Computed values

- Mg_In + H near the a-Al2O3/bixbyite-In2O3(001) interface, in the bixbyite In2O3 region, d = 3.8 Å from interface 1: HSE06 (remark: one site in one model; shallow levels aren't counted; the passivant doesn't stay bonded at the defect) stable charge with the Fermi level at the VBM of bixbyite In2O3 2 e, stable charge with the Fermi level at the CBM of bixbyite In2O3 0.00 e